{"formula": "(101) Ta7Mo2Ga3 surface", "sg": "P42/mmc", "xc": "DFT-r2SCAN", "specific surface energy [J/m²]": 2.41}
{"formula": "(20-21) LuMn3B2 surface", "sg": "P6/mmm", "xc": "DFT-r2SCAN", "specific surface energy [J/m²]": 2.24}
{"formula": "(100) Sr2Te7O16 surface", "sg": "C2", "xc": "DFT-r2SCAN", "specific surface energy [J/m²]": 0.44}
{"formula": "(100) silicon phosphide surface", "sg": "I4/m", "xc": "DFT-r2SCAN", "specific surface energy [J/m²]": 0.83}
{"formula": "ScMgAl2", "sg": "P42/mmc", "case": "(113) surface", "xc": "r²SCAN+rVV10", "specific surface energy [J/m²]": 1.54}
{"formula": "(210) rubidium auride surface", "sg": "Fm-3m", "xc": "r²SCAN+rVV10", "specific surface energy [J/m²]": 0.26}
{"formula": "CaYHf2N4", "sg": "P2/m", "case": "(111) surface", "xc": "DFT-r2SCAN", "specific surface energy [J/m²]": 1.27}
{"formula": "(100) ordered Bi2Se2.5S0.5 surface", "sg": "P21/m", "xc": "r²SCAN+rVV10", "specific surface energy [J/m²]": 0.25}
{"formula": "(130) Ga2TeSe2 surface", "sg": "Imm2", "xc": "r²SCAN+rVV10", "specific surface energy [J/m²]": 0.35}
{"formula": "(013) HoScGa surface", "sg": "Pnma", "xc": "DFT-r2SCAN", "specific surface energy [J/m²]": 1.32}
{"formula": "(110) Ca2BiTaO6 surface", "sg": "P21", "xc": "DFT-r2SCAN", "specific surface energy [J/m²]": 0.96}
{"formula": "MgHfGa2", "sg": "P4/mmm", "case": "(211) surface", "xc": "DFT-PBEsol", "specific surface energy [J/m²]": 1.35}